formula, system, theory, remark, spin-resolved specific resistance (spin up) [fΩ m²], spin-down RA product [fΩ m²]
Mn_Al at the Σ5(310)[001] STGB in RuAl (CsCl structure), solute coverage of 3.55 nm⁻², PBEsol + Landauer transport, the same calculation in r2SCAN missed its lab check on pure metals' clean boundaries; what a magnetic solute adds depends strongly on the functional; may not be converged, 4.44, 4.52
Mn solute at the fcc Cu Σ3 (111)[1-10] STGB (coherent twin), "replacing Cu, 3.01 solute atoms per nm²", r²SCAN + Landauer transport, this method missed its lab check on pure metals' clean boundaries; the solute hardly binds there; the solute's site lies off the boundary plane; what a magnetic solute adds depends strongly on the functional; may not be converged, 0.0671, 0.437
Co at the Σ5 (210)[001] symmetric tilt grain boundary in fcc Rh, "substituting for Rh, 1.24 solute atoms per nm²", LDA + Landauer transport, the same calculation in r2SCAN missed its lab check on pure metals' clean boundaries; what a magnetic solute adds depends strongly on the functional; may not be converged, 0.693, 0.671
Co_Ni at the Σ5(310)[001] STGB in NiAl (CsCl structure), solute coverage of 1.29 nm⁻², LDA + Landauer transport, the same calculation in r2SCAN missed its lab check on pure metals' clean boundaries; the solute hardly binds there; the solute's site lies off the boundary plane; what a magnetic solute adds depends strongly on the functional; the functionals differ on the solute's moment; may not be converged; its magnetic state is unsure, 1.21, 1.21
hcp Ru (11-24)[1-100] symmetrical tilt grain boundary containing Co, "replacing Ru, 3.1 solute atoms per nm²", LDA + Landauer transport, the same calculation in r2SCAN missed its lab check on pure metals' clean boundaries; the functionals differ widely on the added resistance; what a magnetic solute adds depends strongly on the functional; the functionals differ on the solute's moment; may not be converged; its magnetic state is unsure, 1.44, 1.44